Simulation summary

r2SCAN gives a Zn atom (bonded to 4 O; 3.81 Å from the defect) at an O vacancy (charge +2; the missing O was bonded to 1 In, 1 Ga and 1 Zn; nearest metals Zn at 2.2 Å, Ga at 3.0 Å, Zn at 3.4 Å, In at 3.4 Å and Zn at 3.4 Å) in amorphous InGaZnO4 of low density (5.24 g/cm³) (remark: such values missed their lab check; a learned potential made the glass; the structure isn't a minimum in HSE06; includes a lasting rearrangement of the glass; the sign means little, as η is near 1) a ⁶⁷Zn NMR quadrupolar coupling parameter C_Q of -18.0 MHz and an asymmetry parameter η of the electric field gradient tensor of 0.96.